Calculated properties

Rh3Ir2Pd in P4/mmm was studied in r2SCAN, where its L* equals 92, its CIELAB a* equals -1, its b* value equals 3 and its C* (CIELAB color) equals 3.
Within r2SCAN, Ca$_{3}$PdZn intermetallic in No. 11 is found to have an abs. cross section per particle volume (small sphere in water, 400–700 nm) of 43 μm²/μm³ and an abs. cross section per particle volume (small sphere in water, 700–1350 nm) of 5.1 μm²/μm³.
CaSn$_{2}$Bi intermetallic in No. 123 was studied in r2SCAN+rVV10, where its V$_{zz}$ at the Bi nucleus equals 61.3 ×10²¹ V/m², its electric field gradient asymmetry η at the bismuth nucleus equals 0.00, its absolute value of the nuclear quadrupole coupling constant of bismuth equals 626 MHz and its highest Bi NQR frequency equals 104 MHz.
Within r2SCAN, ScZr$_{3}$Ti$_{2}$ intermetallic in No. 189 is found to have a scandium 3d occupation number per atom of 1.8, a Sc 3d-band center vs. E$_{F}$ (occupied states) of -1.16 eV, a zirconium 4d occupation number per atom of 3.2, a Zr 4d-band center vs. E$_{F}$ (occupied states) of -1.38 eV, a titanium 3d occupation number per atom of 2.8 and a Ti 3d-band center vs. E$_{F}$ (occupied states) of -1.00 eV.
Within r2SCAN, TiVFe intermetallic in No. 38 is found to have a closest Fe–Fe contact distance of 2.36 Å, a d$_{NN}$(V–Fe) of 2.36 Å, a d$_{NN}$(Ti–Fe) of 2.80 Å and a d$_{NN}$(Ti–V) of 2.82 Å.
Within r2SCAN, La$_{3}$Mg$_{3}$Ir$_{2}$In intermetallic in No. 189 is found to have a d$_{NN}$(Mg–Ir) of 2.88 Å, a d$_{NN}$(Mg–In) of 2.90 Å and a d$_{NN}$(La–Ir) of 3.13 Å.
dugganite-type Pb$_{3}$Zn$_{3}$V$_{2}$TeO$_{14}$ was studied in r2SCAN, where its stiffness matrix element C$_{11}$ equals 93.0 GPa, its stiffness matrix element C$_{12}$ equals 38.5 GPa, its stiffness matrix element C$_{13}$ equals 50.9 GPa, its stiffness matrix element C$_{33}$ equals 125 GPa, its stiffness matrix element C$_{44}$ equals 18.9 GPa and its stiffness matrix element C$_{14}$ equals 3.2 GPa.
As measured, Mg3Sb2 (P-3m1) has a band gap of 0.82 eV (0 K). Within HSE06, the magnesium antimonide Mg$_{3}$Sb$_{2}$ in No. 12 is found to have a calculated band gap of 0.85 eV.
LiNpNSe in No. 166 was studied in r2SCAN, where its electron eff. mass (ab plane) equals 2.4 m_0.
Within r2SCAN, the magnesium nickel rhodium phosphide MgNi$_{3}$Rh$_{3}$P$_{4}$ in No. 187 is found to have an absolute value of the nuclear quadrupole coupling constant of nickel of 4.00 MHz, a highest Ni NQR frequency of 2.00 MHz, a V$_{zz}$ at the Rh nucleus of 2.57 ×10²¹ V/m² and an electric field gradient asymmetry η at the rhodium nucleus of 0.63.
MnAu$_{12}$Al$_{6}$ intermetallic in No. 148 was studied in r2SCAN, where its heat of formation equals -0.30 eV per atom.
Within r2SCAN, the calcium iridium platinum germanide Ca$_{2}$Ir$_{3}$PtGe$_{4}$ in No. 115 is found to have a d$_{NN}$(Ir–Ge) of 2.44 Å, a d$_{NN}$(Pt–Ge) of 2.52 Å and a d$_{NN}$(Ca–Ir) of 3.19 Å.
Within r2SCAN, WRu$_{3}$ intermetallic in No. 221 is found to have an average Bader volume of W of 13.2 Å3 and an average Bader volume of Ru of 14.4 Å3.
La$_{2}$Pd$_{4}$As$_{3}$P in No. 115 was studied in r2SCAN, where its average Bader volume of La equals 21.4 Å3, its average Bader volume of Pd equals 18.4 Å3, its average Bader volume of As equals 19.5 Å3 and its average Bader volume of P equals 17.9 Å3.
Within r2SCAN, YMgAu2Zn2 in P-3m1 is found to have a heat of formation of -0.61 eV per atom.
Within r2SCAN+rVV10, the cesium lithium tin selenide CsLiSnSe$_{2}$ in No. 12 is found to have a V$_{zz}$ at the Cs nucleus of -8.11 ×10²¹ V/m², an electric field gradient asymmetry η at the cesium nucleus of 0.54, an absolute value of the nuclear quadrupole coupling constant of cesium of 0.673 MHz, a highest Cs NQR frequency of 0.140 MHz, a V$_{zz}$ at the Li nucleus of -0.047 ×10²¹ V/m² and an electric field gradient asymmetry η at the lithium nucleus of 0.32.